{"compound": "monoclinic Ba4C3Pb", "space_group": "C2/m", "method": "r2SCAN", "density [g/cm³]": 5.03, "formation energy ΔE_cp relative to the most competing phases [meV per atom]": 17, "cohesive energy [eV per atom]": 4.57}
{"compound": "hexagonal cadmium oxide (CdO)", "space_group": "P63/mmc", "method": "r2SCAN", "density [g/cm³]": 6.96, "cohesive energy [eV per atom]": 3.16, "expt.": "CdO (Fm-3m): cohesive energy = 148 kcal/mol, or 3.21 eV per atom (six-coordinate structure); CdO (rock-salt, Fm-3m): density = 8.15 g/cm³"}
{"compound": "hexagonal Re3WZr2", "space_group": "P63/mmc", "method": "PBEsol", "density [g/cm³]": 14.73, "formation energy ΔE_cp relative to the most competing phases [meV per atom]": 12, "DOS(E_F) [per eV per atom]": 0.96}
{"compound": "orthorhombic Co2GeS4", "space_group": "Pmn21", "method": "r2SCAN", "density [g/cm³]": 3.71, "formation energy ΔE_cp relative to the most competing phases [meV per atom]": 37, "cohesive energy [eV per atom]": 4.04}
{"compound": "tetragonal Co2CrNb", "space_group": "P4/mmm", "method": "r2SCAN", "density [g/cm³]": 8.27, "formation energy ΔE_cp relative to the most competing phases [meV per atom]": 50, "cohesive energy [eV per atom]": 4.86, "DOS(E_F) [per eV per atom]": 0.58}
{"compound": "cubic BeMn3", "space_group": "Pm-3n", "method": "revTPSS", "density [g/cm³]": 7.47, "DOS(E_F) [per eV per atom]": 0.76}
{"compound": "rhombohedral N3SbZr", "space_group": "R3c", "method": "r2SCAN", "density [g/cm³]": 6.80, "cohesive energy [eV per atom]": 5.01}
{"compound": "tetragonal GeTiV2", "space_group": "P42/mmc", "method": "r2SCAN", "density [g/cm³]": 6.32, "formation energy ΔE_cp relative to the most competing phases [meV per atom]": 102, "cohesive energy [eV per atom]": 4.85, "DOS(E_F) [per eV per atom]": 0.80}
{"compound": "SbO2F", "space_group": "C2/c", "method": "r2SCAN", "density [g/cm³]": 5.70, "formation energy ΔE_cp relative to the most competing phases [meV per atom]": 40, "cohesive energy [eV per atom]": 3.96}
{"compound": "rhombohedral IO6RuSr2", "space_group": "R-3", "method": "r2SCAN+rVV10", "density [g/cm³]": 5.42, "formation energy ΔE_cp relative to the most competing phases [meV per atom]": 51, "cohesive energy [eV per atom]": 4.80}
{"compound": "rhombohedral Bi2GeS5", "space_group": "R-3m", "method": "r2SCAN+rVV10", "density [g/cm³]": 5.72, "formation energy ΔE_cp relative to the most competing phases [meV per atom]": 185, "cohesive energy [eV per atom]": 3.32, "DOS(E_F) [per eV per atom]": 0.07}
{"compound": "monoclinic Ag2Be2S5Sn", "space_group": "C2", "method": "r2SCAN+rVV10", "density [g/cm³]": 4.42, "formation energy ΔE_cp relative to the most competing phases [meV per atom]": 67, "cohesive energy [eV per atom]": 3.92}
{"compound": "orthorhombic Ga2Ge", "space_group": "Amm2", "method": "r2SCAN", "density [g/cm³]": 5.40, "formation energy ΔE_cp relative to the most competing phases [meV per atom]": 54, "cohesive energy [eV per atom]": 3.13, "DOS(E_F) [per eV per atom]": 0.21}
{"compound": "monoclinic CdCu2S3SeSi", "space_group": "Cm", "method": "r2SCAN", "density [g/cm³]": 4.63, "formation energy ΔE_cp relative to the most competing phases [meV per atom]": 14, "cohesive energy [eV per atom]": 3.71}
{"compound": "Cu2TiO5", "space_group": "Cmcm", "method": "r2SCAN", "density [g/cm³]": 4.90, "formation energy ΔE_cp relative to the most competing phases [meV per atom]": 116, "cohesive energy [eV per atom]": 4.86}
{"compound": "triclinic ClRe3Se4", "space_group": "P-1", "method": "r2SCAN+rVV10", "density [g/cm³]": 8.49, "formation energy ΔE_cp relative to the most competing phases [meV per atom]": -35, "cohesive energy [eV per atom]": 5.09}
{"compound": "monoclinic BaBiF7Sn", "space_group": "P21/c", "method": "r2SCAN", "density [g/cm³]": 5.99, "formation energy ΔE_cp relative to the most competing phases [meV per atom]": 13, "cohesive energy [eV per atom]": 4.41}
{"compound": "triclinic Bi2NiS5", "space_group": "P-1", "method": "r2SCAN+rVV10", "density [g/cm³]": 5.67, "formation energy ΔE_cp relative to the most competing phases [meV per atom]": 97, "cohesive energy [eV per atom]": 3.53}
{"compound": "orthorhombic AlGe2MoN5", "space_group": "Imm2", "method": "r2SCAN", "density [g/cm³]": 5.73, "cohesive energy [eV per atom]": 5.15}
{"compound": "rhombohedral As4Mg3Sb2", "space_group": "R-3m", "method": "r2SCAN+rVV10", "density [g/cm³]": 4.81, "formation energy ΔE_cp relative to the most competing phases [meV per atom]": 53, "cohesive energy [eV per atom]": 2.98, "DOS(E_F) [per eV per atom]": 0.16}
{"compound": "hexagonal BiC2CuO6", "space_group": "P63/mmc", "method": "r2SCAN+rVV10", "density [g/cm³]": 4.56, "formation energy ΔE_cp relative to the most competing phases [meV per atom]": 251, "cohesive energy [eV per atom]": 4.99}
{"compound": "monoclinic Cl7SbZn", "space_group": "P21", "method": "r2SCAN+rVV10", "density [g/cm³]": 3.09, "formation energy ΔE_cp relative to the most competing phases [meV per atom]": 42, "cohesive energy [eV per atom]": 2.56}
{"compound": "Ti5MnSb2", "space_group": "I4/mcm", "method": "r2SCAN", "density [g/cm³]": 6.31, "formation energy ΔE_cp relative to the most competing phases [meV per atom]": 4, "cohesive energy [eV per atom]": 4.41, "DOS(E_F) [per eV per atom]": 0.93}
{"compound": "orthorhombic IrO5V2", "space_group": "Pmn21", "method": "r2SCAN+U", "density [g/cm³]": 7.47, "formation energy ΔE_cp relative to the most competing phases [meV per atom]": 78, "DOS(E_F) [per eV per atom]": 0.18}
{"compound": "B20 nickel monosilicide", "system": "nonmagnetic calculation", "method": "r2SCAN", "density [g/cm³]": 6.48, "cohesive energy [eV per atom]": 5.03, "DOS(E_F) [per eV per atom]": 0.305, "expt.": "NiSi (Pnma): density = 5.99 g/cm³"}
{"compound": "monoclinic Au3S3Y", "space_group": "C2/c", "method": "r2SCAN+rVV10", "density [g/cm³]": 8.30, "formation energy ΔE_cp relative to the most competing phases [meV per atom]": 1, "cohesive energy [eV per atom]": 4.48}
{"compound": "trigonal Fe7GeNb4", "space_group": "P-3m1", "method": "r2SCAN", "density [g/cm³]": 8.39, "formation energy ΔE_cp relative to the most competing phases [meV per atom]": 11, "cohesive energy [eV per atom]": 5.32, "DOS(E_F) [per eV per atom]": 0.97}
{"compound": "tetragonal AgAs2Ga3Se2", "space_group": "P-4m2", "method": "r2SCAN", "density [g/cm³]": 5.44, "formation energy ΔE_cp relative to the most competing phases [meV per atom]": 16, "cohesive energy [eV per atom]": 3.25}
{"compound": "Cu3VS3", "space_group": "Cmm2", "method": "r2SCAN+rVV10", "density [g/cm³]": 4.53, "formation energy ΔE_cp relative to the most competing phases [meV per atom]": 111, "cohesive energy [eV per atom]": 4.35, "DOS(E_F) [per eV per atom]": 0.11}
{"compound": "orthorhombic CoH4Na", "space_group": "Imma", "method": "r2SCAN", "density [g/cm³]": 3.14, "formation energy ΔE_cp relative to the most competing phases [meV per atom]": 136, "cohesive energy [eV per atom]": 2.56}
{"compound": "monoclinic HfMgSc2Se6", "space_group": "C2/m", "system": "nonmagnetic calculation", "method": "r2SCAN+rVV10", "density [g/cm³]": 5.33, "cohesive energy [eV per atom]": 5.04}
{"compound": "hexagonal Co5Ni", "space_group": "P-62m", "method": "r2SCAN", "density [g/cm³]": 9.23, "formation energy ΔE_cp relative to the most competing phases [meV per atom]": 23, "cohesive energy [eV per atom]": 4.71, "DOS(E_F) [per eV per atom]": 0.84}